Simulation summary

formula, symmetry, system, theory, remark, formation enthalpy [eV]
hexagonal NbWS4 (niobium tungsten sulfide), #187, "neutral W monovacancy, relative to the pure elements, supercell of 24 atoms", PET-OMat-S (machine-learned potential), doubtful: it includes the strain energy of another functional's geometry, 6.05
Zn2SSe, P-4m2, "neutral Zn interstitial, 32-atom cell, from the pure elements", PET-OMat-S (machine-learned potential), -, 2.98
monoclinic ordered Mg0.125Zn0.875O, #6, "neutral O monovacancy (site 3 of 8), relative to the pure elements, supercell of 32 atoms", r²SCAN, doubtful: it includes the strain energy of another functional's geometry, 4.52
cubic intermetallic CaAu5, #216, "neutral Ca monovacancy, 24-atom cell, Ca-rich growth conditions", r²SCAN, -, 3.32
orthorhombic NbWMo2S8 (niobium tungsten molybdenum sulfide), #25, "neutral S on the Mo site (site 1 of 2), relative to the pure elements, supercell of 24 atoms", PBE+D3(BJ), -, 5.65
Ga3AlO6, Cm, "neutral Al vacancy, 40-atom cell, from the pure elements", r²SCAN, doubtful: it includes the strain energy of another functional's geometry, 12.83
triclinic BiSb5Te9, #1, "neutral Sb on the Te site (site 9 of 9), relative to the pure elements, supercell of 30 atoms", r2SCAN+rVV10, doubtful: it includes the strain energy of another functional's geometry, 0.84
monoclinic ordered Ge2.5Si0.5N4, #6, "neutral Ge monovacancy (site 4 of 5), relative to the pure elements, supercell of 28 atoms", r²SCAN, doubtful: it includes the strain energy of another functional's geometry, 9.30